First-principles data

NiPd2PtSi4 [Pm, #6], neutral palladium-on-platinum antisite (Pd_Pt) (site 2 of 2), 32-atom cell by PBEsol → density of states N(E) averaged over approximately EF ± 0.4 eV 0.281 states/eV per atom
Au [Fm-3m] by rVV10 (remark: doubtful: the k-mesh, or the interpolation on it, may be too coarse) → density of states N(E) averaged over approximately EF ± 0.4 eV 0.355 states/eV per atom
YCuAs2 [P4/nmm], neutral As interstitial, 32-atom cell by PBEsol → density of states N(E) averaged over approximately EF ± 0.4 eV 0.296 states/eV per atom
ZrHfN2 [Pmma, #51], oxygen at the nitrogen position (O_N) (next to 4 Hf and 2 Zr), 1 in 16 by PBE → density of states N(E) averaged over approximately EF ± 0.4 eV 0.250 states/eV per atom
Mo3VN4 [P-3m1, #164], fluorine at the nitrogen position (F_N) (next to 6 Mo), under -1% of biaxial strain in the (0001) plane, 25% F by AM05+SOC → density of states N(E) averaged over approximately EF ± 0.4 eV 0.495 states/eV per atom
Nb4Ta2C3 [Cm, #8], neutral missing niobium atom (V_Nb) (site 4 of 4), 27-atom cell by optB88-vdW → density of states N(E) averaged over approximately EF ± 0.4 eV 0.480 states/eV per atom
Ru2CeSi2 [I4/mmm, #139] by PBEsol (remark: doubtful) → density of states N(E) averaged over approximately EF ± 0.4 eV 1.319 states/eV per atom
D022 titanium trialuminide by r2SCAN → density of states N(E) averaged over approximately EF ± 0.4 eV 0.411 states/eV per atom
ZnSiAs2 (zinc silicon diarsenide) [R3m, #160], gallium at the zinc position (Ga_Zn), 1 in 7 by revPBE → density of states N(E) averaged over approximately EF ± 0.4 eV 0.163 states/eV per atom
rock-salt niobium(IV) carbide, chlorine at the carbon position (Cl_C), 6.25% Cl by LDA → density of states N(E) averaged over approximately EF ± 0.4 eV 0.335 states/eV per atom
IrTiO4 [Cmmm, #65], fluorine at the oxygen position (F_O) (next to 2 Ir and 1 Ti), 1 in 16 by PBEsol → density of states N(E) averaged over approximately EF ± 0.4 eV 0.323 states/eV per atom
TiCdAg2O4 [P-3m1, #164], gallium at the titanium position (Ga_Ti), 1 in 4 by PBEsol → density of states N(E) averaged over approximately EF ± 0.4 eV 0.635 states/eV per atom
MnB2 (manganese diboride) [P6/mmm, #191], neutral missing manganese atom (V_Mn), 24-atom cell by PBEsol → density of states N(E) averaged over approximately EF ± 0.4 eV 0.322 states/eV per atom, spin polarisation of the electronic states near the Fermi level 18.94 %, cell spin magnetic moment 3.813 Bohr magnetons, max. atomic spin moment ms 2.244 Bohr magnetons
Pd5Ca [P6/mmm, #191] by AM05 → density of states N(E) averaged over approximately EF ± 0.4 eV 0.817 states/eV per atom
WMoAl10 [P312], In substituting for Al (site 5 of 5), 1 in 30 by PBEsol → density of states N(E) averaged over approximately EF ± 0.4 eV 0.190 states/eV per atom
Nb3CrS6 [P6322, #182], neutral chromium-on-niobium antisite (Cr_Nb) (site 2 of 2), 40-atom cell by PBEsol → density of states N(E) averaged over approximately EF ± 0.4 eV 0.282 states/eV per atom, spin polarisation of the electronic states near the Fermi level 51.74 %, cell spin magnetic moment 13.05 Bohr magnetons, max. atomic spin moment ms 2.593 Bohr magnetons